Calculated properties

* ZnSe (#160): r2SCAN linear pressure coefficient of Eg 66.1 meV/GPa, calculated dE_g/d ln V -4.30 eV, calculated logarithmic volume derivative of the minimum direct bandgap -4.30 eV, bulk modulus B 65.0 GPa; vs experiment: ZnSe (F-43m): pressure slope of the gap 72 meV/GPa; ZnSe (zincblende, F-43m): bulk modulus 62.4 GPa
* Sr2MgBiSb (#36): r²SCAN+rVV10 linear pressure coefficient of Eg -85.9 meV/GPa, calculated dE_g/d ln V 2.73 eV, calculated logarithmic volume derivative of the minimum direct bandgap 3.03 eV, bulk modulus B 31.7 GPa
* PdGeS (Pca21): r2SCAN linear pressure coefficient of Eg 25.0 meV/GPa, calculated dE_g/d ln V -2.95 eV, calculated logarithmic volume derivative of the minimum direct bandgap -4.05 eV, bulk modulus B 118 GPa
* Na2BaFeV2O8 (#12): r²SCAN+U linear pressure coefficient of Eg -50.8 meV/GPa, calculated dE_g/d ln V 4.01 eV, calculated logarithmic volume derivative of the minimum direct bandgap 3.62 eV, logarithmic volume derivative of the magnetic moment -0.05, bulk modulus B 78.9 GPa
* RhAsP (#14): r2SCAN linear pressure coefficient of Eg 11.8 meV/GPa, calculated dE_g/d ln V -1.92 eV, calculated logarithmic volume derivative of the minimum direct bandgap -2.67 eV, bulk modulus B 162 GPa
* BaMgNiH4 (#198): r2SCAN linear pressure coefficient of Eg 10.7 meV/GPa, calculated dE_g/d ln V -0.54 eV, calculated logarithmic volume derivative of the minimum direct bandgap -0.90 eV, bulk modulus B 50.4 GPa
* HgGa4As4S (#160): r2SCAN linear pressure coefficient of Eg 87.6 meV/GPa, calculated dE_g/d ln V -6.07 eV, calculated logarithmic volume derivative of the minimum direct bandgap -6.07 eV, bulk modulus B 69.3 GPa
* MgRh2IrO6 (#146): r2SCAN linear pressure coefficient of Eg 1.5 meV/GPa, calculated dE_g/d ln V -0.32 eV, calculated logarithmic volume derivative of the minimum direct bandgap -0.40 eV, logarithmic volume derivative of the magnetic moment 0.53, bulk modulus B 217 GPa